DFT results

[PBEsol0] rhombohedral Ga7P6As in No. 160: calculated Eg (direct) = 2.749 eV
[B1WC] tetragonal Cd6S3Se2Te in No. 115: calculated Eg (direct) = 1.298 eV
[MVS] trigonal Cd2Zn4S3Se3 in No. 156: calculated Eg (direct) = 1.829 eV
[r²SCAN0] tetragonal SnGeSi4 in No. 119, under biaxial strain of -1.5% in the (001) plane: calculated Eg (direct) = 1.668 eV
[DFT-HSE06] monoclinic Ba2HgO2Br2 in No. 12, +2.4% strain along [001], no Poisson relaxation: calculated Eg (direct) = 5.077 eV
[DFT-PBEsol] AgHfPO5 in C2/c: calculated Eg (direct) = 2.879 eV
[DSH] cubic ordered MgS0.25Se0.75 in No. 221, uniaxial [110] strain of -0.8%: calculated Eg (direct) = 3.056 eV
[PBE0] SnSiGe2 in P-4m2, -1.5% biaxial strain in the (001) plane: calculated Eg (direct) = 1.490 eV
[r²SCAN0] cubic Na3AgCl3Br in No. 221: calculated Eg (direct) = 5.962 eV
[DFT-PBEsol] tetragonal Al4NP2As in No. 115, using the Ga4NP2As cell parameters: calculated Eg (direct) = 0.770 eV
[HISS+SOC] tetragonal Cu2ZnCl4 in No. 121: calculated Eg (direct) = 3.926 eV, mh* (harmonic average over directions) = 1.683 m₀, G_Hill = 9.41 GPa, aggregate Young's modulus Y (VRH) = 24.50 GPa, stiffness matrix element C11 = 25.94 GPa, stiffness matrix element C12 = 14.79 GPa
[DFT-HSE06] rhombohedral ordered Si0.3Ge0.7 in No. 160, under biaxial strain of +2% in the (0001) plane: calculated Eg (direct) = 0.702 eV, strain energy per atom = 10.44 meV/atom, average in-plane stress (tensile positive) = 3.660 GPa
[evGW@r²SCAN] rhombohedral PbZrO3 in No. 167, using the BaZrO3 cell parameters: calculated Eg (direct) = 3.502 eV
[DFT-r2SCAN] pyrite PtN2, +1.5% strain along [001], no Poisson relaxation: calculated Eg (direct) = 1.721 eV
[DFT (LDA)] LiIrSe2 in R-3m: calculated Eg (direct) = 0.742 eV
[GLLB-SC] tetragonal ordered Ge0.5Si0.5S2 in No. 82: calculated Eg (direct) = 4.346 eV
[sX-LDA] monoclinic Cd3PBr2Cl in No. 6: calculated Eg (direct) = 1.658 eV
[GLLB-SC] tetragonal ordered CdS0.5Se0.5 in No. 115: calculated Eg (direct) = 1.753 eV
[mTASK] Ag2HgCl2Br2 in C2, +2.25% shear strain between [001] and [010]: calculated Eg (direct) = 2.430 eV
[SG4] monoclinic Cu3In2GaO6 in No. 12: calculated Eg (direct) = 0.495 eV
[r²SCANh] monoclinic ordered In2Se2.5S0.5 in No. 8, uniaxial [010] strain of +1.2%: calculated Eg (direct) = 1.432 eV
[LDA+SOC] tetragonal In2GaP3 in No. 119, under 1 GPa pressure: calculated Eg (direct) = 0.625 eV
[HISS] monoclinic InGaSSe2 in No. 9, under biaxial strain of -0.5% in the (010) plane: calculated Eg (direct) = 2.532 eV
[r²SCAN+D3(BJ)] Al4P2AsSb in Amm2, +1.5% biaxial strain in the (001) plane, other dimensions held: calculated Eg (direct) = 1.031 eV
[MS2] orthorhombic Sc2AlN3 in No. 71, -1.5% strain along [001], no Poisson relaxation: calculated Eg (direct) = 1.969 eV
[DD-r²SCANH] trigonal Ag2SnF6 in No. 162: calculated Eg (direct) = 5.826 eV
[DD-RSH-CAM+SOC] rhombohedral CsClF6 in No. 148, under biaxial strain of +0.8% in the (0001) plane: calculated Eg (direct) = 7.070 eV
[DD-RSH-CAM] triclinic ordered InPSTe2.5Se0.5 in No. 1, uniaxial [010] strain of -0.5%: calculated Eg (direct) = 1.533 eV
[MS1] monoclinic BiSbTe2S in No. 10: calculated Eg (direct) = 0.247 eV
[DFT-HSE06] rhombohedral ordered PbSe0.8Te0.2 in No. 166, under 2 GPa pressure: calculated Eg (direct) = 0.727 eV
[DD-r²SCANH] tetragonal ordered Sr0.25Ca0.75S in No. 123, +1.5% strain along [110], no Poisson relaxation: calculated Eg (direct) = 4.222 eV
[DFT-HSE06] tetragonal ordered AlAs0.5Sb0.5 in No. 122, under biaxial strain of +1.2% in the (001) plane: calculated Eg (direct) = 1.723 eV